formula	space group	theory	mean atoms-in-molecules (AIM) charge on Na [e]	mean atoms-in-molecules (AIM) charge on Au [e]	mean atoms-in-molecules (AIM) charge on Tl [e]	mean atoms-in-molecules (AIM) charge on As [e]
Na2Au3TlAs2	R-3m	r2SCAN meta-GGA	0.85	-0.37	0.41	-0.50